Calculations on BuNH2 adsorbed on bare Cu(111) (coverage 1.14 per nm², intact) with r²SCAN+rVV10 yield a shortest N_ads–Cu_surf bond distance of 2.10 Å, a largest change in C–N bond distance upon adsorption of 0.022 Å, a largest Δr(C–C) upon adsorption of -0.013 Å and a largest change in C–H bond distance upon adsorption of 0.010 Å.